- wurtzite GaN [P63mc], Ca on Ga's site next to interstitial Li, charge +1, spin 1/2, about Cs symmetry, nucleus: N with 3 Ga at 1.96 to 2.00 Å and 1 Ca at 2.17 Å, with the most spin: PBEsol on HSE06 geometries a_iso(¹⁴N) 18.1 MHz, ¹⁴N anisotropic hyperfine constant b (A∥ = a + 2b) 21.6 MHz, C_Q(¹⁴N) 0.84 MHz, Voronoi spin population of the atom 0.460 electrons
- sinoite (disilicon dinitride oxide), substitutional Co impurity at the Si site, charge 0, spin 5/2, about C1 symmetry, nucleus: N with 2 Si at 1.70 to 1.71 Å and 1 Co at 1.83 Å, 1.83 Å from the atom with the most spin: PBEsol on HSE06 geometries a_iso(¹⁴N) 7.58 MHz, ¹⁴N anisotropic hyperfine constant b (A∥ = a + 2b) -1.82 MHz, C_Q(¹⁴N) -0.58 MHz, Voronoi spin population of the atom 0.397 electrons
- wurtzite aluminum nitride, complex formed by a substitutional C impurity at the N site and a substitutional Mg impurity at the Al site, charge 0, spin 1, about Cs symmetry, nucleus: N with 4 Al at 1.89 to 1.90 Å, 2.94 Å from the atom with the most spin: PBEsol on HSE06 geometries (remark: the ground state is unsure) a_iso(¹⁴N) 1.98 MHz, ¹⁴N anisotropic hyperfine constant b (A∥ = a + 2b) 1.33 MHz, C_Q(¹⁴N) 0.16 MHz, Voronoi spin population of the atom 0.048 electrons
- diamond cubic silicon [#227], complex formed by substitutional S and an interstitial N atom, charge 0, spin 1/2, about Cs symmetry, nucleus: N with 3 Si at 1.71 to 1.77 Å, part of the defect, 5.34 Å from the atom with the most spin: r2SCAN on HSE06 geometries (remark: the cell is far too small for this state; in a test radical the isotropic part was over 25% off the all-electron value) a_iso(¹⁴N) 0.96 MHz, ¹⁴N anisotropic hyperfine constant b (A∥ = a + 2b) 0.19 MHz
- beta-Si3N4 [P63/m], Pd on Si's site, charge +1, spin 1/2, about Cs symmetry, nucleus: N with 3 Si at 1.73 to 1.74 Å, 4.51 Å from the atom with the most spin, mean of 2 alike: DD-PBE0 on HSE06 geometries a_iso(¹⁴N) 3.98 MHz, ¹⁴N anisotropic hyperfine constant b (A∥ = a + 2b) 2.00 MHz, C_Q(¹⁴N) -2.14 MHz, Voronoi spin population of the atom 0.035 electrons
- h-BN [P63/mmc], Mg on B's site next to a vacancy of N, at the measured lattice, charge +1, spin 1/2, about Cs symmetry, nucleus: N with 3 B at 1.44 Å, 2.44 Å from the atom with the most spin, mean of 2 alike: PBEsol on HSE06 geometries a_iso(¹⁴N) 4.39 MHz, ¹⁴N anisotropic hyperfine constant b (A∥ = a + 2b) 1.84 MHz, C_Q(¹⁴N) 0.34 MHz, Voronoi spin population of the atom 0.031 electrons
- β-gallium(III) oxide, complex formed by a substitutional N impurity at the O site and a native Ga interstitial, charge +1, spin 1/2, on the O site with 3 Ga at a mean 1.87 Å, about Cs symmetry, nucleus: N with 4 Ga at 1.87 to 1.98 Å, part of the defect, 1.96 Å from the atom with the most spin: DFT-HSE06 (remark: this charge is never the stable one) a_iso(¹⁴N) -0.67 MHz, ¹⁴N anisotropic hyperfine constant b (A∥ = a + 2b) 0.11 MHz, C_Q(¹⁴N) -1.29 MHz, η_EFG 0.00, Voronoi spin population of the atom -0.002 electrons, net p-electron spin within the atom's projector augmented-wave sphere -0.002 electrons
- monoclinic hafnia [#14], complex formed by a substitutional N impurity at the O site and an interstitial Cu atom, charge -1, spin 1/2, on the O site with 4 Hf at a mean 2.20 Å, about C1 symmetry, nucleus: N with 1 Cu at 2.11 Å and 4 Hf at 2.14 to 2.22 Å, part of the defect, 2.11 Å from the atom with the most spin: PBEsol on HSE06 geometries (remark: this charge is never the stable one) a_iso(¹⁴N) 0.79 MHz, ¹⁴N anisotropic hyperfine constant b (A∥ = a + 2b) 0.66 MHz, C_Q(¹⁴N) 1.20 MHz, Voronoi spin population of the atom 0.014 electrons
- rutile SnO2 [P42/mnm], N on O's site next to N on O's site, charge -1, spin 1/2, about Cs symmetry, nucleus: N with 3 Sn at 2.01 to 2.02 Å, part of the defect, 3.32 Å from the atom with the most spin: DFT-HSE06 a_iso(¹⁴N) 3.33 MHz, ¹⁴N anisotropic hyperfine constant b (A∥ = a + 2b) 2.58 MHz, C_Q(¹⁴N) -3.37 MHz, η_EFG 0.03, Voronoi spin population of the atom 0.047 electrons, s-orbital spin population in the atom's PAW sphere 0.002 electrons
- cubic yttria, complex formed by a substitutional Ge impurity at the Y site and a substitutional N impurity at the O site, charge -1, spin 1/2, on the Y site with 6 O at a mean 2.28 Å, about C1 symmetry, nucleus: N with 1 Ge at 1.82 Å and 3 Y at 2.30 to 2.41 Å, part of the defect, 1.82 Å from the atom with the most spin: DFT-HSE06 (remark: this charge is never the stable one) a_iso(¹⁴N) 24.2 MHz, ¹⁴N anisotropic hyperfine constant b (A∥ = a + 2b) 8.31 MHz, C_Q(¹⁴N) 2.21 MHz, η_EFG 0.51, Voronoi spin population of the atom 0.159 electrons, s-orbital spin population in the atom's PAW sphere 0.010 electrons
- alpha-aluminum oxide [#167], complex formed by a substitutional Ge impurity at the Al site and a substitutional N impurity at the O site, charge -1, spin 1/2, about C1 symmetry, nucleus: N with 1 Ge at 1.79 Å and 3 Al at 1.84 to 1.93 Å, part of the defect, 1.79 Å from the atom with the most spin: r2SCAN on HSE06 geometries (remark: this charge is never the stable one; in a test radical the isotropic part was over 25% off the all-electron value) a_iso(¹⁴N) 28.1 MHz, ¹⁴N anisotropic hyperfine constant b (A∥ = a + 2b) 5.67 MHz